monolayer GeSe (SnS type) (unpolarized state clamped to the polar lattice, +2% equibiaxial strain) was studied in PBEsol (remark: not checked against measurements), where its energy relative to the polar form equals 62.51 meV per 4-atom cell. Within r²SCAN, monolayer SnSe (SnS type) (in a form with the polar displacement along the diagonal, on its own relaxed lattice) (remark: not checked against measurements) is found to have an energy relative to the polar form of 27.22 meV per 4-atom cell. single-layer SnS with the SnS structure (in a form with the polar displacement turned along the zigzag axis, on the polar form's lattice) was studied in r2SCAN+rVV10 (remark: not checked against measurements), where its energy relative to the polar form equals 114.15 meV per 4-atom cell. an SnS-type monolayer of GeS (at +2% strain along the zigzag axis with the other axis held, in a form with the cell's two metals shifted opposite ways, on the polar form's lattice) was studied in r2SCAN+rVV10 (remark: not checked against measurements), where its energy relative to the polar form equals 239.80 meV per 4-atom cell.